Simulation summary

Au6LiMg8 (space group R-3, No. 148), (02-21) facet | DFT-r2SCAN | surface energy 0.90 J/m²
MgMo2O4 (space group Fd-3m), (211) surface | r2SCAN+U (remark: may be polar) | surface energy 1.79 J/m²
ScNiIrSi3 (space group I4/mmm), (112) surface, no spin | DFT-r2SCAN | surface energy 1.59 J/m²
As2MgZn2 (space group P-3m1, No. 164), (10-11) facet | r2SCAN+rVV10 | surface energy 0.62 J/m²
CaCuSb (space group P63/mmc), (11-24) surface | DFT-r2SCAN | surface energy 0.79 J/m²
OZr3 (space group R-3c, No. 167), (11-20) facet | DFT-PBEsol | surface energy 1.96 J/m²
γ-dinickel orthosilicate, (100) facet | r2SCAN+U (remark: may be polar) | surface energy 2.41 J/m²
strontium copper tellurate (space group I4/m, No. 87), (103) facet | DFT-r2SCAN (remark: may be polar) | surface energy 1.20 J/m²